Si2H7NS in Cc, +1.5% biaxial strain in the (001) plane, other dimensions held
functional: rVV10
electron effective mass: 0.47 mₑ